| Crystal | Symmetry | Case | Theory | Bulk CBM minus lowest unoccupied surface-state energy [eV] | Average surface stress (fxx + fyy)/2 (positive in tension) [N/m] |
|---|---|---|---|---|---|
| C2 Co1 N7 Sr6(010) | P21212 | outermost layer a half-occupied layer of N, subsurface C | r2SCAN | 0.68 | 0.2 |
| Nb2 Ni1 O9 Sr3(0001) | P-3m1 | outermost layer a half-occupied layer of Ni, subsurface SrO3 | r²SCAN+U | 0.60 | -1.0 |
| CaF2 | Fm-3m | (111) surface, ending in F over Ca | r2SCAN | 0.28 | 1.7 |
| B1 La1 N2(001) | P-1 | outermost layer LaN, subsurface N | r2SCAN | 0.52 | -0.2 |